DFT results

1. monoclinic Li<sub>6</sub>Bi<sub>2</sub>O<sub>7</sub> [P2<sub>1</sub>/c, #14]: r²SCAN density of electronic states at ε<sub>F</sub> 0.023 per eV per atom
2. orthorhombic LaPd [Cmcm, #63]: r²SCAN density of electronic states at ε<sub>F</sub> 0.71 per eV per atom